Computed values

1. a-Si3N4 with 4.3 NH2/nm² and 4.3 NH/nm², reaction CHO2* + H2O → HCOOH + OH* at a full inhibitor layer of HCOOH (bound by HCOOH + NH2* → CHO2* + NH3; 4.3 per nm²), 1.16 nm² periodic slab, gas held at 10 Pa: transition-state theory on optB88-vdW//r2SCAN+rVV10 (remark: r2SCAN+rVV10 missed its lab check on layers' densities and losses; its edge-sharing tetrahedra may be unusually reactive; one patch of a glass that a learned potential made; the loss may only thin the layer; the slab has a lower form) base-10 logarithm of the per-site net rate in s⁻¹ at 150 °C, assuming no competing reactions -3.6, base-10 logarithm of the per-site net rate in s⁻¹ at 250 °C, assuming no competing reactions -2.9, base-10 logarithm of the per-site net rate in s⁻¹ at 350 °C, assuming no competing reactions -2.5, base-10 logarithm of the per-site net rate in s⁻¹ at 450 °C, assuming no competing reactions -2.1
2. low-density amorphous structure of InGaZnO4 at 5.53 grams per cubic centimetre, Zn atom (bonded to 5 O at 1.99 to 2.37 Å), defect-free, melt-quenched sample 8: HSE06 on r2SCAN geometries (remark: such values missed their lab check; a learned potential made the glass; the sign means little, as η is near 1) ⁶⁷Zn NMR quadrupolar coupling parameter C_Q -15.2 MHz
3. GaN (space group P63mc) doped with 1.2×10²¹ cm⁻³ Te (2.78% of the N sublattice), periodic dopants in the neutral charge state, lattice vectors of the r2SCAN-relaxed undoped host: r²SCAN (remark: not checked against measurements) mean linear strain ε_lin if the fixed-cell constraint were released 1.133 %, relative change in lattice parameter c on relaxing the cell 1.239 %, fractional change in lattice spacing normal to c if the supercell were relaxed 1.080 %, solute lattice expansion coefficient (linear strain per solute number density) 9.28 Å3, calculated band gap change due to dopant-induced lattice strain alone -0.233 eV
4. cadmium(II) telluride (CdTe) (space group F-43m), Ca substituting for Cd at the (111) coherent twin boundary, rotation twin, q = 0: PBEsol on r2SCAN geometries (remark: not checked against measurements) segregation energy at the site closest to the fault plane (negative = bound) -0.022 eV, E_seg at the most stable site near the fault, negative for binding -0.024 eV
5. Pt2CuAl (space group P4/mmm), r2SCAN structure: PBEsol + Boltzmann transport with a constant mean free path (remark: the same calculation in r2SCAN missed its lab check) 295 K ordinary Hall coeff. (low field, B along a, − for electrons, + for holes) 3.98 ×10⁻¹⁰ m³/C, initial slope dρ_H/dB of the ordinary Hall resistivity at 295 K for B ∥ c (negative if electron-like) 10.3 ×10⁻¹⁰ m³/C, ordinary Hall coefficient R0 in the weak-field limit at 295 K, averaged over directions (negative for electron-like carriers) 6.08 ×10⁻¹⁰ m³/C
6. a free-standing (011) film of 8 cation layers cut from monoclinic (P21/c) ZrO2, at -1.5% biaxial strain, bare: r2SCAN+rVV10 (remark: not checked against measurements; the k-mesh can miss a band edge) electron affinity measured from the bulk EC to the mean of the two surface vacuum levels 2.99 eV
7. rutile TiO2 with 2 Y for Ti and 1 O vacancy in 8 formula units, lowest arrangement found, (101) film clamped to the lattice of MoO2, space group P1, the ideal rutile cell's axes, single domain at 0 K and fixed strain: GGA-PBEsol (remark: the same calculation in r2SCAN+rVV10 missed its lab check; r2SCAN+rVV10 missed a lab check of how strain shifts anatase's soft mode; undoped rutile TiO2 comes out much too soft) out-of-plane induced polarization at 1 MV/cm (softer sense) 3.55 μC cm⁻², ESD (1 MV/cm, field normal to film, softer sense) 1.77 J/cm³
8. scandium-doped tetragonal ZrO2 (space group P42/nmc) with Sc on 18.8% of its cation sites and compensating vacancies on 4.69% of its O sites, fully relaxed Zr26Sc6O61 supercell, one special quasi-random structure: r²SCAN (remark: the same calculation in r2SCAN+rVV10 missed its lab check; a more distorted form of the stress-free polar phase is lower) ΔE vs. Pca2_1 -49.4 meV per formula unit
9. PH3 on the bare Cu2O(111) surface, coverage 0.81 × 10¹⁴ cm⁻², molecular state: rev-vdW-DF2//r2SCAN+rVV10 (remark: not checked against measurements; distant slab atoms move, so it may depend on the cell's size; the surface is metastable, as it has a lower form) energy of adsorption, negative when adsorption is favorable -1.49 eV
10. Lu3NiGa5 (space group P-62m), geometry optimized at the r²SCAN level: r2SCAN+SOC average Fermi velocity 5.21 ×10⁵ m/s
11. diarsenic triselenide (As2Se3) (space group C2/m), O interstitial, each chemical potential set to the energy per atom of the pure element: HSE (remark: a lower state may be missing; not checked against measurements) formation energy ΔEf with the Fermi level at the center of the bandgap -0.35 eV, equilibrium charge state for a mid-gap Fermi level 0.00 e, formation energy (charge 0, Fermi level at VBM) -0.35 eV, formation energy (charge -2, Fermi level at VBM) 0.77 eV
12. ZrN (100) surface, no adsorbates, etch step *NH + HBr(g) → Br (on 1 Zr) + *NH-H (HBr splitting its H-Br bond; once the site has reacted with 1 HBr), 1.36 nm² slab cell: transition-state theory on RPBE//r2SCAN+rVV10 (remark: not checked against measurements; a barrierless path may exist; its electronic state is in doubt) log10 of the rate in s⁻¹ at which a free site reacts over the barrier with the gas at 1 Torr, 600 °C 1.8, log10 of the kinetic constant in s⁻¹ for the adsorbed molecule passing over the barrier at 25 °C 5.2, log10 of the kinetic constant in s⁻¹ for the adsorbed molecule passing over the barrier at 250 °C 8.6, log10 of the kinetic constant in s⁻¹ for the adsorbed molecule passing over the barrier at 600 °C 10.4
13. pentamolybdenum trisilicide (Mo5Si3) (space group I4/mcm), (100) surface, outer planes as cut: Mo2Si2/Mo2/Si2/Mo2 at depths of 0.0/0.7/1.6/2.2 Å, axes: 9.7 × 9.7 × 4.9 Å: r2SCAN+rVV10//rev-vdW-DF2 (remark: not checked against measurements) work function 4.91 eV
14. SiH3Cl on unpassivated C54-TiSi2(001), coverage 0.64 × 10¹⁴ cm⁻², molecular state: RPBE (remark: the thin slab distorts; the surface is metastable, as it has a lower form; at best metastable, as a reacted form is lower in r2SCAN+rVV10) shortest Si_ads–Ti_surf bond distance 2.63 Å
15. lanthanum ditelluride (LaTe2) (space group Pma2), DFT-r2SCAN optimised structure, b0 < a0 < c0: HSE06 + Boltzmann transport with a constant relaxation time (remark: the same calculation in r2SCAN missed its lab check on Hall coefficients for a constant mean free path; without dispersion, so weakly bound layers or chains may lie too far apart; its Fermi surface is small, so slight doping could change this greatly; so anisotropic that a polycrystal's value can lie far from the mean) 295 K ordinary Hall coeff. (low field, B along a, − for electrons, + for holes) -1530 ×10⁻¹⁰ m³/C, ordinary low-field Hall coefficient RH for B ∥ b at 295 K (negative for electrons) -754 ×10⁻¹⁰ m³/C, initial slope dρ_H/dB of the ordinary Hall resistivity at 295 K for B ∥ c (negative if electron-like) 139 ×10⁻¹⁰ m³/C, ordinary Hall coefficient R0 in the weak-field limit at 295 K, averaged over directions (negative for electron-like carriers) -715 ×10⁻¹⁰ m³/C
16. Sn substituting for one Al atom in the top layer of Al/Ir-terminated IrAl(110): RPBE on rescaled rev-vdW-DF2 geometries (remark: the same calculation in rev-vdW-DF2 missed its lab check on pure metals) energy change on replacing one aluminum atom with tin (source: solid α-tin, sink: solid aluminum) 0.25 eV, impurity segregation energy, E(this site) − E(same site type 4.4 Å deep) -2.65 eV